When cubic Li₆AsO₅Cl (F4̄3m, No. 216) (under biaxial strain of +2.25% in the (001) plane, other dimensions fixed) is calculated with rSCAN, the E_strain is 4.802 meV per atom and the mean in-plane stress (negative in compression) is 2.914 GPa.

When orthorhombic tantalum pentoxide (Pmmn, No. 59) (-1.5% strain applied along the [010] axis) is calculated with PET-OMAD-S (machine-learned potential) (remark: doubtful), the E_strain is 2.407 meV per atom and the stress along the uniaxial loading direction (positive for tension) is -3.626 GPa.

When hexagonal HfTiN₂ (hafnium titanium nitride) (P6̄m2, No. 187) (sheared by +1.5% between the [112̄0] and [11̄00] axes) is calculated with MACE-MPA-0 (machine-learned potential), the E_strain is 1.291 meV per atom and the shear stress σ_s is 2.597 GPa.

When hexagonal ZrCo₆Ge₃Si₃ (P6̄m2, No. 187) ((0001) plane strained biaxially by +2.4%) is calculated with SevenNet-0 (machine-learned potential), the E_strain is 12.77 meV per atom and the mean in-plane stress (negative in compression) is 6.293 GPa.

We ran Tersoff (force field) on SiGe (P-3m1) (-4.5% uniaxial strain along [0001], other dimensions held) and found that its E_strain is 25.26 meV per atom and its stress along the uniaxial loading direction (positive for tension) is -8.686 GPa.

When rhombohedral Li₄TaBiV₂O₁₂ (R3, No. 146) ((0001) plane strained biaxially by +0.8%) is calculated with DFT (PBEsol), the E_strain is 0.815 meV per atom and the mean in-plane stress (negative in compression) is 1.650 GPa.

We ran DFT (PBEsol) on cubic Li₂CuSb (lithium copper antimonide) (F4̄3m, No. 216) (under biaxial strain of +2% in the (001) plane, other dimensions fixed) and found that its E_strain is 4.222 meV per atom and its mean in-plane stress (negative in compression) is 2.330 GPa.

When hexagonal In₃GaN₄ (indium gallium nitride) (P6₃mc, No. 186) ((101̄0) plane strained biaxially by +2%) is calculated with DFT (LDA), the E_strain is 8.914 meV per atom and the mean in-plane stress (negative in compression) is 5.177 GPa.

We ran DFT (PBE) on orthorhombic TiGeO₄ (Cmmm, No. 65) ((001) plane strained biaxially by -1.6%) and found that its E_strain is 6.251 meV per atom and its mean in-plane stress (negative in compression) is -5.914 GPa.

We ran PET-OMat-S (machine-learned potential) on monoclinic SnGeSi (Cm, No. 8) ((100) plane strained biaxially by +0.8%) and found that its E_strain is 1.004 meV per atom and its mean in-plane stress (negative in compression) is 0.796 GPa.

We ran DFT (LDA) on trigonal Ge₂Al₂Te₅ (P3̄m1, No. 164) ((0001) plane strained biaxially by -1.2%) and found that its E_strain is 2.494 meV per atom and its mean in-plane stress (negative in compression) is -1.276 GPa.

We ran GFN1-xTB (tight binding) on monoclinic Ge₃Sn (P2₁/m, No. 11) ((001) plane strained biaxially by +0.8%) and found that its E_strain is 1.041 meV per atom and its mean in-plane stress (negative in compression) is 0.800 GPa.